SrCaCuO3 (space group C2/m) by r2SCAN meta-GGA -> rms displacement along one axis at 0 K (Sr) 0.037 Å, rms displacement along one axis at 0 K (Ca) 0.047 Å, rms displacement along one axis at 0 K (Cu) 0.038 Å, rms displacement along one axis at 0 K (O) 0.058 Å